Computed values

compound; space group; method; net moment [μB/atom]
BaErP2O8; P-3m1; GGA-PBEsol; 0.33